{"compound": "Ge•(Si₂Ge) dangling bond near the relaxed Si0.5Ge0.5(001)/SiO2 boundary", "system": "1.4 Å into the Si0.5Ge0.5 from interface 1, total charge 0, reaction: Ge-Cl + H2O → Ge-OH + HCl", "method": "RPBE", "remark": "one path at one site in one model; an end point may not be fully relaxed; not checked against measurements", "energy of reaction (final minus initial state) [eV]": 0.79}
{"compound": "C_2O≡Si• center near the SiO2/3C-SiC(001) interface", "system": "0.8 Å into the 3C-SiC from interface 1, total charge +1, reaction: Si-H + H on an anion → bare Si + H2", "method": "HISS", "remark": "one path at one site in one model; the same calculation in HSE06 missed its lab check", "energy of reaction (final minus initial state) [eV]": 0.38}
{"compound": "near-interface Si dangling bond with one Ge and two Si back-bonds under HfO2/SiO2 on Si-strained Si0.75Ge0.25(001)", "system": "0.4 Å into the Si0.75Ge0.25 from interface 1, the upper (001) face of Si0.75Ge0.25 against SiO2, total charge 0, reaction: Si-H + H2O → Si-OH + H2", "method": "RPBE", "remark": "one path at one site in one model; the products have a lower arrangement; not checked against measurements", "energy of reaction (final minus initial state) [eV]": 1.45}
{"compound": "model 2 of the a-HfO2/a-SiO2 interface with a nearby oxygen vacancy", "system": "5.4 Å into the amorphous HfO2 from interface 1, total charge 0, reaction: among the atoms of the O vacancy + H2, a step that breaks Hf-H, Hf-H, Hf-H and Hf-O and forms Hf-H, Hf-H, Hf-O, Hf-H and Hf-O", "method": "r2SCAN", "remark": "one path at one site in one model; not checked against measurements", "energy of reaction (final minus initial state) [eV]": -0.02}
{"compound": "an O vacancy near the interface of amorphous Al2O3 on amorphous SiO2", "system": "2.1 Å into the amorphous Al2O3 from interface 1, total charge 0, reaction: the O vacancy + H2 → 2 H on its cations", "method": "r2SCAN", "remark": "one path at one site in one model; not checked against measurements", "energy of reaction (final minus initial state) [eV]": -1.73}
{"compound": "regular Si-O bond near the interface of Si4O5N2 on Si(001)", "system": "1.4 Å into the amorphous Si4O5N2 from interface 1, total charge 0, reaction: among the atoms of Si-O + H2O, a step that breaks O-H and forms Si-O and O-H", "method": "r2SCAN+rVV10", "remark": "one path at one site in one model; not checked against measurements", "energy of reaction (final minus initial state) [eV]": 0.90}
{"compound": "a regular Si-O bond near the interface of SiO2 on the polar faces of GaN", "system": "1.3 Å into the amorphous SiO2 from interface 1, the Ga face, (0001), of GaN against SiO2, total charge 0, reaction: among the atoms of Si-O + HCl, a step that breaks O-H and forms O-H", "method": "RPBE", "remark": "one path at one site in one model; not checked against measurements", "energy of reaction (final minus initial state) [eV]": -0.17}
{"compound": "Si dangling bond back-bonded to three Si atoms near the Al2O3/Si(001) interface", "system": "0.5 Å into the Si from interface 2, the lower (001) face of Si against Al2O3, total charge 0, reaction: Si-F + H2O → Si-OH + HF", "method": "HISS", "remark": "one path at one site in one model; an end point may not be fully relaxed; the path dips below its end; not checked against measurements", "energy of reaction (final minus initial state) [eV]": 0.47}
{"compound": "regular Ge-Ge bond near the nitrided GeO2/Ge(001) interface", "system": "1.1 Å into the Ge from interface 2, total charge 0, reaction: among the atoms of Ge-Ge + NH3, a step that breaks Ge-N, Ge-Ge and N-H and forms Ge-H, Ge-H, Ge-O and Ge-N", "method": "HISS", "remark": "one path at one site in one model; an end point may not be fully relaxed; the path dips below its start; not checked against measurements", "energy of reaction (final minus initial state) [eV]": 0.97}
{"compound": "near-interfacial V_O in an amorphous La2O3/SiO2 bilayer, both layers amorphous", "system": "0.3 Å into the amorphous SiO2 from interface 1, total charge +2, reaction: H in the O vacancy + H on a nearby anion → the vacancy + H2", "method": "HISS", "remark": "one path at one site in one model; the end was held apart, and is no minimum; the H2 is bound to the site; the reactants have a lower arrangement; not checked against measurements", "energy of reaction (final minus initial state) [eV]": 1.93}
{"compound": "a Si dangling bond (backed by one Ge, one O and one Si) near the interface of HfO2/SiO2 on Si0.5Ge0.5(001) strained to Si", "system": "0.4 Å into the Si0.5Ge0.5 from interface 4, the lower (001) face of Si0.5Ge0.5 against SiO2, total charge 0, reaction: Si• + H2O → Si-OH + H", "method": "r2SCAN+rVV10", "remark": "one path at one site in one model; the released atom ends up bonded, not free; not checked against measurements", "energy of reaction (final minus initial state) [eV]": -0.20}
{"compound": "regular Si-O bond near the interface of SiO2 on relaxed Si0.25Ge0.75(001)", "system": "2.1 Å into the amorphous SiO2 from interface 1, total charge 0, reaction: among the atoms of Si-O + H2, a step that breaks Si-O and H-H and forms Si-H and O-H", "method": "HSE06", "remark": "one path at one site in one model; not checked against measurements", "energy of reaction (final minus initial state) [eV]": 1.81}
{"compound": "an N vacancy near the interface of Al2O3 on Al0.25Ga0.75N(0001)", "system": "6.1 Å into the Al0.25Ga0.75N from interface 2, the N face, (000-1), of Al0.25Ga0.75N against Al2O3, total charge +1, reaction: the N vacancy + H2 → 2 H on its cations", "method": "HSE06", "remark": "one path at one site in one model; the H2 is bound to the site; the start is hardly a minimum; not checked against measurements", "energy of reaction (final minus initial state) [eV]": -1.81}
{"compound": "Ge dangling-bond defect of the Ge_2O≡Ge type near the interface of HfO2 on Ge(001)", "system": "0.4 Å into the Ge from interface 2, the lower (001) face of Ge against HfO2, total charge +1, reaction: Ge-H → bare Ge + H in a nearby bond", "method": "r2SCAN", "remark": "one path at one site in one model; a carrier stays in the bands, so the reacting atoms have another charge; not checked against measurements", "energy of reaction (final minus initial state) [eV]": 1.14}
{"compound": "dangling bond on an As atom bonded to one Al, one Ga and one In, near the interface of Al2O3 with As-terminated In0.5Ga0.5As(001)", "system": "1.0 Å into the In0.5Ga0.5As from interface 2, the lower As-terminated (001) face of In0.5Ga0.5As against Al2O3, total charge 0, reaction: As• + H2S → As-SH + H", "method": "r2SCAN+rVV10", "remark": "one path at one site in one model; the released atom ends up bonded, not free; an end point may not be fully relaxed; the path dips below its start; the path dips below its end; not checked against measurements", "energy of reaction (final minus initial state) [eV]": 0.02}
{"compound": "O vacancy near the interface of SiO2 on Si-strained Si0.75Ge0.25(001)", "system": "5.7 Å into the amorphous SiO2 from interface 1, total charge 0, reaction: Si-Si + HCl → Si-Cl + H-Si", "method": "r2SCAN", "remark": "one path at one site in one model; an end point may not be fully relaxed; may include a change elsewhere in the stack; the reactants have a lower arrangement; not checked against measurements", "energy of reaction (final minus initial state) [eV]": -1.36}
{"compound": "a Si dangling bond (backed by two Si and one O) near the interface of HfO2 on Si(001)", "system": "0.4 Å into the Si from interface 1, the upper (001) face of Si against HfO2, total charge 0, reaction: Si-F + H2O → Si-OH + HF", "method": "HSE06", "remark": "one path at one site in one model; an end point may not be fully relaxed; not checked against measurements", "energy of reaction (final minus initial state) [eV]": 0.68}
{"compound": "a regular O atom near the interface of amorphous Al2O3 on ZnO(11-20)", "system": "5.3 Å into the amorphous Al2O3 from interface 2, total charge +1, reaction: among the atoms of O-H, a step that breaks O-Al, Al-O, Al-O, Al-O and O-H and forms O-H, Al-O, Al-O, Al-O, Al-O and Al-O", "method": "HISS", "remark": "one path at one site in one model; not checked against measurements", "energy of reaction (final minus initial state) [eV]": 1.35}
{"compound": "O vacancy in the interface region of SiO2 on Si(001), model 3", "system": "2.0 Å into the amorphous SiO2 from interface 1, total charge +1, reaction: among the atoms of Si-H-Si, a step that breaks Si-H and forms Si-Si and O-H", "method": "HSE06", "remark": "one path at one site in one model; the products have a lower arrangement; not checked against measurements", "energy of reaction (final minus initial state) [eV]": 0.94}
{"compound": "Si dangling-bond defect of the Si_2O≡Si type near the interface of HfSiO4 on Si(001)", "system": "0.6 Å into the Si from interface 2, the lower (001) face of Si against HfSiO4, total charge 0, reaction: Si-Cl + H2O → Si-OH + HCl", "method": "r2SCAN+rVV10", "remark": "one path at one site in one model; not checked against measurements", "energy of reaction (final minus initial state) [eV]": 1.38}